Simulation summary

Within HSEsol, SrHgO2 in P63/mmc is found to have a magnetic moment of 0.0 μB/atom.